Formula; Symmetry; Case; Method; Total magnetization of the cell [μB]; Highest spin moment of any atom [μB]
ordered In0.375Ga0.5Al0.125N; R3m, no. 160; neutral missing gallium atom (site 2 of 4), calculated in a cell of 48 atoms; DFT-PBEsol; 2.954; 0.528
ordered Mg0.5Zn0.5Se0.5Te0.5; R3m, no. 160; substitutional antimony impurity at the selenium site, 1 out of 7; LAK; 1; 0.237